Computed values

[harmonic transition-state theory on optB88-vdW//rev-vdW-DF2] MoF6* dissociation to MoF5* + F* on F/Mo(110) with an initial coverage of 10.7 F atoms/nm², 1.12 nm² cell (remark: the same calculation in rev-vdW-DF2 missed its lab check on clean surfaces' barriers; the layer rearranges into a higher form than its reference, and a lower one may exist; the layer has a lower arrangement that the search missed; DFT didn't follow the whole path; may be too fast, as any rise to the separated fragments isn't counted): log10 of the forward rate constant in s⁻¹ at 200 °C = 8.8, log10 of the forward rate constant in s⁻¹ at 300 °C = 9.3, log10 of the forward rate constant in s⁻¹ at 400 °C = 9.7
[harmonic transition-state theory on optB88-vdW//rev-vdW-DF2] decomposition step of surface-bound cyclic CH2CH2CH2CHCH to cyclic CH2CH2CHCHCH plus adsorbed H on Al/Sc-terminated Al3Sc(111) (remark: the same calculation in rev-vdW-DF2 missed its lab check on barriers): log10 of the forward rate constant in s⁻¹ at 200 °C = 7.6, log10 of the forward rate constant in s⁻¹ at 300 °C = 8.6, log10 of the forward rate constant in s⁻¹ at 400 °C = 9.3, log10 of the reverse rate constant in s⁻¹ at 300 °C, per site at unit coverages = 8.2, log10 of the reactive sticking coefficient at 300 °C = -1.9